DFT results

## TS2 of Si-N scission by H2SO4(aq) (silicon nitride modeled as the cluster Si(NHSiH3)2F-NHSiH3), 3 further explicit waters, etchant at 1 mol/L, its parts already together, associative path; at this point: Si-N breaks
ωB97M-V/SMD//B3LYP-D4 results
Si-N Wiberg bond order (bond to the leaving group): 0.08
q_IAO(central Si): 1.87 e
IAO-derived partial atomic charge on the N being displaced: -1.01 e

## Ge (Fd-3m) with B on 1.56% of the Ge sites (6.8×10²⁰ cm⁻³), periodic array of neutral dopants, at the undoped r2SCAN lattice, no spin-orbit coupling, conduction band edge taken at L
HSE06 on r2SCAN geometries results
remark: this method missed its lab check
optical bandgap increase with E_F lowered rigidly in the undoped host bands to give the same hole count: 0.598 eV
optical m* (undoped host, RBA, same hole density p): 0.291 m_e
rigid-band unscreened plasma energy of the pristine host at equal hole density: 1.80 eV

## low-density a-InGaZnO4 model with ρ = 5.24 g·cm⁻³, Zn atom (neighbours O at 1.95, 1.96 and 1.97 Å; nearest metal Zn at 2.79 Å; 2.14 Å from the defect) at an O vacancy holding one H (charge 0; as H on metal; the missing O was bonded to 1 In and 2 Zn; nearest metals Zn at 1.8 Å, In at 1.9 Å, Zn at 2.1 Å, Zn at 2.5 Å and Zn at 3.2 Å)
LAK on r2SCAN geometries results
remark: not checked against measurements; a learned potential made the glass; the isotropic part lacks core polarization; this form is never the stable one in HSE06
A_iso(⁶⁷Zn): 22.0 MHz
smallest-magnitude principal value of the ⁶⁷Zn hyperfine tensor: 15.9 MHz
zinc-67 principal hyperfine parameter A of intermediate magnitude: 18.8 MHz
largest-magnitude principal value of the ⁶⁷Zn hyperfine tensor: 31.4 MHz

## gas-phase dissociative ionization e⁻ + GeMe2(vinyl) → GeMe(vinyl)⁺ + CH3 + 2 e⁻
ωB97M-V//ωB97X-D3(BJ) results
remark: not checked against measurements
minimum energy thermochemically required for the reaction at 0 K: 9.78 eV

## rutile TiO2, (100) film clamped to the lattice of WO2, space group C2, the ideal rutile cell's axes, single domain at 0 K and fixed strain
DFT (LDA) results
remark: the same calculation in r2SCAN+rVV10 missed its lab check; one mode may be slightly unstable; undoped rutile TiO2 comes out much too soft
through-thickness large-signal dielectric constant κ for a ±1 MV/cm field swing: 84.4
out-of-plane ΔP at 1 MV/cm: 7.38 μC cm⁻²
ESD (1 MV/cm, field normal to film): 3.80 J/cm³

## bare Rh(111) slab, C atom (bonded to H, 2 C and Ru; C-C 1.45 to 1.46 Å, C-Ru 2.09 Å) of intact adsorbed Ru(EtCp)2, adsorption density 1.01 nm⁻²
r2SCAN on r2SCAN+rVV10 geometries results
remark: partly dissociated, with a bond stretched by over 18%
atoms-in-molecules (AIM) charge on C in the ground state: -0.07 e
Bader atomic charge q(C) in the core-hole final state, hole charge counted: -1.17 e
change in adsorbate Bader electron population from the ground state to the core-hole state (overestimates electron transfer): 0.88

## Mo(110), with half a layer of O in threefold hollows (2×1), C atom (in C6H16NSi; bonded to H, N and 2 C; one of 2 alike) of reacted SiH3(NiPr2) (split into C6H16NSi (on O) and H (on Mo)), coverage 0.89 per nm²
PBEsol ΔSCF on r2SCAN+rVV10 geometries results
remark: its lab check passed, but had no case like this; other products may be lower; the hole is probably overscreened in this small cell
C 1s binding energy (referenced to the Fermi level, calibrated to one measured line): 285.88 eV

## aqueous cleavage of the Zn-O bond of Zn(OH)(H2O)2-OIn(OH)2(H2O) (a cluster model of an oxide of In, Ga, Zn or Sn, such as IGZO or ITO) by oxalic acid, plus 3 explicit H2O, etchant conc. 1 M, route beginning with attachment of the incoming group to the metal
ωB97M-V/SMD//B3LYP-D4 results
remark: this method missed its lab check; rough, as its top isn't a saddle; the metal has fewer neighbors than in many solids, so may react far more easily than its film; the metal may hold too few waters; ωB97M-V's barriers on metals are below measured ones; forms with a further bridge, which can be much lower, were left out
overall free-energy barrier ΔG‡ (25 °C, largest climb from the reactants or any earlier minimum): 43.2 kJ mol⁻¹
log10(k_Eyring/s⁻¹) per bond at 25 °C with 1 mol/L etchant: 5.2

## interphase boundary between the (110) faces of bcc tantalum and CsCl-structure NiAl, listed from the bottom up, matched at 6:4 surface cells, each crystal's close-packed rows turned from the last one's by 16°
DFT-r2SCAN results
remark: an idealized interface
bottom Ta net Bader charge per unit interface area: 2.1 e/nm²
upper-NiAl net Bader charge per unit area: -2.1 e/nm²

## Al(HCO3)(OH)(H2O)4⁺ (aq), octahedral, singlet, ligand bound by 1 O, protonated at O; ligand, in any protonation state: carbonate
B3LYP-D4/C-PCM with no outer waters results
length of the O–H bond to the most positive H atom: 0.972 Å
zero-point vibrational energy: 377.2 kJ mol⁻¹
coordination number of Al: 6

## adsorbed CH2OH on a ruthenium (10-15) surface already covered with 1.8 ethylbenzene molecules per square nanometer, 1.69 nm² cell, PhEt: ethylbenzene
rev-vdW-DF2 results
Bader net charge Q_ads: -0.33 e
adsorption-induced work function change: 0.12 eV
top harmonic vibrational frequency of the adsorbed species: 3333 cm-1

## periclase (magnesium monoxide), Na atom occupying a Mg lattice site neighboring a Mg monovacancy, most stable geometry for each charge state
DFT-r2SCAN results
remark: the supercell may bias an open shell's anisotropy; not checked against measurements
lowest eigenvalue of the elastic dipole tensor in charge state 0 (positive for lattice expansion): 3.0 eV
intermediate eigenvalue of the elastic dipole tensor in charge state 0 (positive for lattice expansion): 6.2 eV
largest principal value of the elastic dipole tensor in charge state 0 (positive for lattice expansion): 8.6 eV

## bulk HfF4 (C2/c), etch reaction HfF4(s) + 2 CO(g) → HfF4(CO)2(g)
r2SCAN+rVV10 results
energy change of the overall reaction per etched atom: 2.07 eV

## gaseous SiF4, 10 Pa mixed with 100 Pa of N2
unimolecular rate theory on PBE0-D3(BJ) results
remark: the same calculation in ωB97M-V missed its lab check on main-group rates
upper bound on the total one-step unimolecular decomposition rate constant, as log10(k/s⁻¹), at 100 °C: -73.6
upper bound on the total one-step unimolecular decomposition rate constant, as log10(k/s⁻¹), at 200 °C: -54.6
upper bound on the total one-step unimolecular decomposition rate constant, as log10(k/s⁻¹), at 300 °C: -42.3
upper bound on the total one-step unimolecular decomposition rate constant, as log10(k/s⁻¹), at 400 °C: -33.7

## wurtzite AlN with Zn on 8.33% of the cation sites and Si on 8.33% of the cation sites, stress-free, one quasi-random Al40Zn4Si4N48 cell, single domain
DFT-HSE06 results
remark: not checked against measurements
e33: 1.41 C m⁻²
e31: -0.58 C m⁻²
e15: -0.32 C m⁻²
piezoelectric modulus e31,f of a laterally clamped film: -0.98 C m⁻²

## CH3NH* dissociation to CH3N* + H* on the HfN(100) surface exposing both Hf and N
rev-vdW-DF2 results
remark: the program warned about an electronic state
transition-state N–H bond length for the bond being broken: 1.57 Å
magnitude of the TS imaginary frequency with the slab atoms held fixed: 1168 cm-1
net atomic Bader charges summed over the adsorbate in the transition state: -1.01 e
ΔE_ZPE‡ for the forward reaction: -0.21 eV

## Me3Al on the unpassivated Cu(111) surface, non-dissociative adsorption, θ = 1.14 nm⁻²
r2SCAN+rVV10 results
remark: this method missed its lab check
adsorption energy relative to ½ Al2Me6: -0.54 eV

## PdSi (Pnma), jump of one host Si atom into a neighboring Si vacancy, 3.45 Å jump with fractional vector 0, -1, 0
DFT-PBEsol results
remark: not checked against measurements; the jump passes through an intermediate minimum
migration energy E_m: 1.02 eV

## OH/Si(111) (1 ML, atop), Hf atom (in Cl3Hf; bonded to 3 Cl, and to 3 O of the surface) of the adsorbed product of the step O-H* + HfCl4 → O-HfCl3* + HCl, adsorption density 0.87 nm⁻²
r2SCAN ΔSCF on r2SCAN+rVV10 geometries results
remark: its lab check passed, but had no case like this; an idealized termination; its calibration, in a metal, may not carry over; the product may have lower forms; less sure, as electrons probably drifted into a level that the hole pulls down; less sure for a transition metal in a compound
binding energy E_b of the hafnium 4f7/2 level with respect to the vacuum level of the surface without adsorbates (calibrated to one measured line): 21.36 eV

## gas-phase reaction InH2(SiH3) → InH2 + SiH3
ωB97M-V//PBE0-D3(BJ) results
remark: not checked against measurements
bond dissociation enthalpy (BDE) at 298 K: 266.2 kJ mol⁻¹
free energy change ΔG for the reaction at 298 K, 1 bar: 230 kJ mol⁻¹
free energy change ΔG for the reaction at 500 K, 1 bar: 204 kJ mol⁻¹
free energy change ΔG for the reaction at 700 K, 1 bar: 179 kJ mol⁻¹

## neutral K atom interacting with a neutral W atom in vacuum, state: lowest found, energy reference: free atoms
scalar-relativistic Hartree-Fock results
remark: not checked against measurements
interatomic potential at 0.7 Å: 614.6 eV
interatomic potential at 0.8 Å: 375.2 eV
interatomic potential at 0.9 Å: 234.9 eV

## Sr atom loss on electron ionization of gas-phase Sr(O2CH) (giving rearranged O2CH⁺ + 2e⁻)
ωB97M-V//ωB97X-D3(BJ) results
remark: not checked against measurements
minimum energy thermochemically required for the reaction at 0 K: 12.10 eV

## gas-phase dissociative electron attachment e⁻ + Al(EtCp)Me → AlMe + EtCp⁻
ωB97M-V//ωB97X-D3(BJ) results
remark: not checked against measurements
minimum energy thermochemically required for the reaction at 0 K: 0.19 eV

## a-Si3N4 with an areal density of 4.3 per nm² for NH2 and 4.3 per nm² for NH, full inhibitor layer of benzaldehyde (bound by benzaldehyde + H* → C7H7O*), supercell area 1.16 nm², surface density 4.3 molecules per nm²
r2SCAN+rVV10 results
remark: one patch of a glass that a learned potential made; the slab has a lower form; this layer may not form
slab HOMO energy vs. vacuum: -4.76 eV
lowest unoccupied eigenvalue of the slab, aligned to the vacuum level: -1.17 eV